{"compound": "SnCoHf2", "space_group": "P21/m, #11", "system": "(100) facet, 16.3 Å thick", "method": "hybrid DFT (HSE06)", "remark": "doubtful: it includes the strain energy of another functional's geometry", "surface energy [J m-2]": 1.40}
{"compound": "delafossite PdRhO2", "system": "(10-10) facet, 5.2 Å thick", "method": "PET-OMat-S (machine-learned potential)", "surface energy [J m-2]": 1.45}
{"compound": "Al8Rh", "space_group": "I4/mmm, #139", "system": "(100) facet, 4.2 Å thick", "method": "DFT-PBEsol", "surface energy [J m-2]": 1.26}
{"compound": "In6Y2La", "space_group": "P6/mmm, #191", "system": "(10-10) facet, 7.4 Å thick", "method": "hybrid DFT (HSE06)", "remark": "doubtful: it includes the strain energy of another functional's geometry", "surface energy [J m-2]": 0.78}